{"formula": "the reaction Cu(P(CH3)3)(Cp)* → Cu(Cp)* + P(CH3)3* on Al-terminated θ-CuAl2(001)", "xc": "RPBE//rev-vdW-DF2", "remark": "this method puts whole depositions too far uphill", "reaction energy at infinite separation of the adsorbed species [eV]": -0.67}